DFT results

ScMn2Fe4Sn6 (space group Cmmm, No. 65) / r2SCAN / net magnetic moment 0.00 μB per atom
HgBe2Te3 (space group Pmn21) / r2SCAN+rVV10 / density 6.41 g/cm³ / energy above competing phases 46 meV/atom / cohesive energy 2.99 eV/atom